Simulation summary

With LDA, we obtain for the (11-20) surface of ZrMoN2 (P-6m2) (4.4 Å film) a N(E) within ~0.2 eV of EF of 0.742 states/eV per atom.

Calculations on the (001) face of Ti2NbCN2 (Immm, no. 71) (9.1 Å film) with PBE yield a N(E) within ~0.2 eV of EF of 0.453 states/eV per atom.

Calculations on LaRu2As2 (I4/mmm, no. 139) with r²SCAN yield a N(E) within ~0.2 eV of EF of 0.486 states/eV per atom.

Calculations on Sc5N4P (I4/m, no. 87) with LDA yield a N(E) within ~0.2 eV of EF of 0.072 states/eV per atom.

Calculations on the (100) face of Si3C2Ge (I-4m2, no. 119) (9.8 Å film) with PBE (remark: doubtful: the k-mesh, or the interpolation on it, may be too coarse) yield a N(E) within ~0.2 eV of EF of 0.116 states/eV per atom.

With PBE, we obtain for a two-dimensional structure of 2H-tantalum(IV) sulfide (P6_3/mmc, no. 194) (2 layers) a N(E) within ~0.2 eV of EF of 0.740 states/eV per atom.

With PBE, we obtain for a (110)-cut slab of GeNiSi (about 8 Å thick) a N(E) within ~0.2 eV of EF of 0.284 states/eV per atom.

With r2SCAN+SOC, we obtain for θ-tantalum mononitride (P-6m2, no. 187) a N(E) within ~0.2 eV of EF of 0.019 states/eV per atom.

With PBEsol, we obtain for the (110) face of BaCa (Pm-3m, no. 221) (16.4 Å film) a N(E) within ~0.2 eV of EF of 1.673 states/eV per atom.

With PBEsol, we obtain for the (100) surface of VMoC (I-4m2) (4.2 Å film) a N(E) within ~0.2 eV of EF of 0.989 states/eV per atom.

Calculations on the (110) face of LiAg2Cd (Fm-3m, no. 225) (11.7 Å film) with PBE (remark: doubtful) yield a N(E) within ~0.2 eV of EF of 0.340 states/eV per atom.

Calculations on the (110) surface of HfTi2N3 (I4/mmm) (6.5 Å film) with PBEsol yield a N(E) within ~0.2 eV of EF of 0.365 states/eV per atom.

Calculations on the (0001) face of Fe2O3 (iron(III) oxide) (R-3c, no. 167) (8.8 Å film) with PBE yield a N(E) within ~0.2 eV of EF of 0.778 states/eV per atom, a DOS spin polarization near EF of -99.09 % and a largest single-site spin moment (m_max) of 3.553 μ_B.

With PBEsol, we obtain for the (010) face of InPb (C2/m, no. 12) (6.9 Å film) a N(E) within ~0.2 eV of EF of 0.566 states/eV per atom.

Calculations on the (001) face of CaBi2 (Cmcm, no. 63) (9.0 Å film) with PBEsol yield a N(E) within ~0.2 eV of EF of 0.434 states/eV per atom.

With PBEsol, we obtain for a two-dimensional structure of NbMoS4 (Cm, no. 8) (1 layer) a N(E) within ~0.2 eV of EF of 0.487 states/eV per atom.